crystal, functional, remark, single-path hopping rate in the second most favorable direction at 25 °C [s⁻¹], single-path hopping rate in the second most favorable direction at 100 °C [s⁻¹], single-path hopping rate in the second most favorable direction at 250 °C [s⁻¹], single-path hopping rate in the second most favorable direction at 400 °C [s⁻¹]
Zn_1 on clean InAs(110), transition-state theory on PBEsol with r²SCAN+rVV10's prefactor, the same calculation in r2SCAN+rVV10 missed its lab check on barriers, 71, 14000, 6.1e+06, 1.8e+08
"In (isolated adatom) on ZrO2 (monoclinic, bare (-111) face)", transition-state theory on r²SCAN+rVV10, this method missed its lab check on barriers, 77000, 2.7e+06, 1.6e+08, 1.5e+09
single Ni adatom on the Cu(110) surface, transition-state theory on PBEsol with r²SCAN+rVV10's prefactor, the same calculation in r2SCAN+rVV10 missed its lab check on barriers, 2.9e-18, 3.3e-12, 2.7e-05, 0.18
one Mg adatom on bare c-TaN(100) (distorted), transition-state theory on r²SCAN+rVV10 with rev-vdW-DF2's prefactor, "this method missed its lab check on barriers; the slab's magnetism may be an artefact; a soft, vacancy-free slab, unlike the real crystal", 66000, 2.4e+06, 1.4e+08, 1.4e+09
single Co adatom on bare rutile TiO2(110), transition-state theory on HSE06//r²SCAN+rVV10 with r²SCAN+rVV10's prefactor, "the same calculation in r2SCAN+rVV10 missed its lab check on barriers; the adatom is metastable, as it's lower once it enters or rearranges the surface; the program warned about an electronic state; may depend on the cell and k-mesh; assumes that the spin changes freely along the path; depends on the slab's thickness", 3.6e-06, 0.018, 290, 62000
single Cl adatom on the Mo(211) surface, transition-state theory on r²SCAN+rVV10, this method missed its lab check on barriers; the slab's magnetism may be an artefact, 13, 2900, 1.3e+06, 4e+07
single O adatom on the Ag(110) surface, transition-state theory on RPBE with r²SCAN+rVV10's prefactor, the same calculation in r2SCAN+rVV10 missed its lab check on barriers, 6.1e+06, 7.4e+07, 1.3e+09, 6e+09
"Zn adatom on clean wz-ZnO(10-10), single-adatom limit", transition-state theory on rev-vdW-DF2 with r²SCAN+rVV10's prefactor, the same calculation in r2SCAN+rVV10 missed its lab check on barriers, 160000, 5.3e+06, 2.8e+08, 2.5e+09
a single Ge adatom on bare GaN(10-10), transition-state theory on HSE06//r²SCAN+rVV10 with r²SCAN+rVV10's prefactor, "the same calculation in r2SCAN+rVV10 missed its lab check on barriers; the adatom is metastable, as it's lower once it enters or rearranges the surface; assumes that the spin changes freely along the path; the prefactor is assumed, and may be tenfold off", 1.5e-18, 2e-12, 1.9e-05, 0.14
"a single Mn adatom on bare NiSi(010), in the setting Pnma, whose b is the shortest axis", transition-state theory on RPBE with r²SCAN+rVV10's prefactor, "the same calculation in r2SCAN+rVV10 missed its lab check on barriers; probably depends on the cell's size; the thin slab distorts; the surface is metastable, as it has a lower form", 1.9e-10, 6.2e-06, 0.86, 620
"Au (isolated adatom) on HfO2 (monoclinic, bare (-111) face)", transition-state theory on rev-vdW-DF2 with r²SCAN+rVV10's prefactor, the same calculation in r2SCAN+rVV10 missed its lab check on barriers, 450000, 1.1e+07, 4e+08, 2.9e+09